DFT results

## La2BaS4 (space group Cmcm), point defect F_{i}×, 28 atoms/cell
HISS results
calculated widest gap near the Fermi level: 2.416 eV
calculated gap between filled and empty levels: 0.163 eV
net spin moment of the cell: 1 μB
largest spin moment on one atom: 0.302 μB